First-principles data

| formula | symmetry | system | functional | remark | γ_surf [J/m²] |
|---|---|---|---|---|---|
| Ba2Pt6AlP(11-20) surface | R-3m | 13.1 Å film | SOGGA | doubtful: it includes the strain energy of another functional's geometry | 1.20 |
| Ag2TlAsS4(010) surface | I222 | 6.8 Å film | DFT-PBEsol | - | 0.17 |
| LiMgPtSb | F-43m | (110) surface, 4.6 Å film | DFT-HSE06 | doubtful: it includes the strain energy of another functional's geometry | 0.68 |
| Cu7Al6 | R-3m | (10-11) surface, 4.1 Å film | DFT-r2SCAN | - | 1.42 |
| SrMgGaGe2 | I-4m2 | (100) surface, 6.5 Å film | rev-vdW-DF2 | doubtful: it includes the strain energy of another functional's geometry | 0.82 |
| Pd2Ge3 | Pnma | (001) surface, 9.5 Å film | DFT-HSE06 | doubtful: it includes the strain energy of another functional's geometry | 1.12 |
| LiPoO2Br(010) surface | P21/m | 8.2 Å film | DFT-r2SCAN | - | 0.41 |
| Ba2AgO4(001) surface | I4/mmm | 19.3 Å film | SevenNet-l3i5 (machine-learned potential) | - | 0.34 |